Crystal; Space group; measured; Functional; Formation energy per atom [eV per atom]
Mg7Zn4RuF24; Pmmm; -; r2SCAN; -3.20
Bi2O3 (bismuth oxide); Pnma; Bi2O3 (monoclinic, P21/c): formation enthalpy = -574 kJ/mol, or -1.19 eV/atom (298 K); r²SCAN+rVV10; -1.30
AlTaO4 (aluminum tantalate); Cmmm; -; PBE0; -3.01
Ce3Zr9C8N4; Pmm2; -; r2SCAN; -1.23
Ti6Ta3Au4C6; R-3m; -; r2SCAN; -0.78
Y3Cu5; Pnma; -; r2SCAN; -0.23
ordered Ba0.5Sr0.5SiP2; I-4; -; HSEsol; -0.79
CeNb3O9; Pmma; -; r2SCAN; -3.10